DFT results

[r2SCAN] complex of one oxygen vacancy and 2 hydrogen atoms near the interface of orthorhombic-phase Hf0.5Zr0.5O2(100) on amorphous SiO2, 3.0 Å into the orthorhombic Hf0.5Zr0.5O2 from interface 1 (remark: one site in one model; a metastable level in HSE06; the same calculation in HSE06 missed its lab check): transition level above valence band of orthorhombic Hf0.5Zr0.5O2 (+2/+1) = 3.98 eV, transition level above valence band of orthorhombic Hf0.5Zr0.5O2 (+1/0) = 1.51 eV